Computed values

ordered ZnS0.25Se0.75 [Pmn21] / DFT (LDA) / average volume per atom: 21.4 Å³/atom
NbCr4Mo2 [R-3m] / DFT (PBEsol) / electronic density of states near the Fermi level (within about 0.2 eV): 0.642 states/eV per atom
WTa2S4Se2 [P-6m2], (0001) biaxial strain, ε = -3% / r²SCAN+D3(BJ) / average volume per atom: 19.2 Å³/atom
Co2Pd6Ni [Fmmm], +0.75% biaxial strain in the (001) plane / DFT (PBEsol) / calculated band-gap energy: 0.00 eV